K2BrCl (R-3m) was studied in r2SCAN+rVV10, where its crystallographic density Dx equals 2.47 g/cm^3, its E_hull (compound itself excluded from the hull) equals 3 meV atom⁻¹ and its cohesive energy of the solid equals 3.29 eV/atom.
Within DFT-r2SCAN, trigonal BiNaSb2Te2 (P3m1) is found to have a crystallographic density Dx of 6.35 g/cm^3, an E_hull (compound itself excluded from the hull) of 67 meV atom⁻¹, a cohesive energy of the solid of 2.53 eV/atom and a DOS(EF) of 0.07 per eV per atom.
Within r2SCAN+rVV10, CsAgMgTe2 (I-4m2) is found to have a crystallographic density Dx of 5.26 g/cm^3 and a cohesive energy of the solid of 3.10 eV/atom.
tetragonal Al5Ca2Si (P4/mmm) was studied in DFT-PBEsol, where its crystallographic density Dx equals 2.69 g/cm^3 and its DOS(EF) equals 0.41 per eV per atom.
Within r2SCAN+rVV10, monoclinic V2LiO6H (P2/c) is found to have a crystallographic density Dx of 3.42 g/cm^3, an E_hull (compound itself excluded from the hull) of 61 meV atom⁻¹ and a cohesive energy of the solid of 5.35 eV/atom.
tetragonal Ni2SrAs2 (I4/mmm) was studied in DFT-PBEsol, where its crystallographic density Dx equals 6.88 g/cm^3 and its DOS(EF) equals 0.51 per eV per atom.
LiPt2Cu (P-3m1) was studied in DFT-r2SCAN, where its crystallographic density Dx equals 13.97 g/cm^3, its cohesive energy of the solid equals 4.60 eV/atom and its DOS(EF) equals 0.332 per eV per atom.
orthorhombic Pd3Ti2 (Cmcm) was studied in DFT-r2SCAN, where its crystallographic density Dx equals 8.94 g/cm^3, its E_hull (compound itself excluded from the hull) equals -1 meV atom⁻¹, its cohesive energy of the solid equals 4.95 eV/atom and its DOS(EF) equals 0.67 per eV per atom.
Within DFT-r2SCAN, NaSr2SbO (Cmcm) is found to have a crystallographic density Dx of 4.35 g/cm^3, an E_hull (compound itself excluded from the hull) of 51 meV atom⁻¹ and a cohesive energy of the solid of 3.77 eV/atom.
Within DFT-r2SCAN, orthorhombic Ta2NaKO5F2 (Ima2) is found to have a crystallographic density Dx of 6.03 g/cm^3 and a cohesive energy of the solid of 6.16 eV/atom.
cubic Pd2NaSb (Fm-3m) was studied in DFT-r2SCAN, where its crystallographic density Dx equals 8.56 g/cm^3, its cohesive energy of the solid equals 3.36 eV/atom and its DOS(EF) equals 0.42 per eV per atom.
orthorhombic Ni3Nd2As4 (C222) was studied in DFT-r2SCAN, where its crystallographic density Dx equals 7.87 g/cm^3, its E_hull (compound itself excluded from the hull) equals 11 meV atom⁻¹ and its DOS(EF) equals 0.40 per eV per atom.